* rock-salt KF, -1% uniaxial deformation along [001]: r2SCAN+D3(BJ)-ATM ε(0) 5 [experiment: unstrained KF (NaCl type, Fm-3m): static permittivity = 5.5 (infrared reflectivity oscillator fit)]